Q: What does r²SCAN give for a neutral Pt-on-P antisite in Sc6PtP2Se3 [P-1] (36-atom cell)?
A: The mean radial displacement of the defect's first coordination shell (positive outward) is 0.042 Å and the maximum host-atom displacement is 0.525 Å.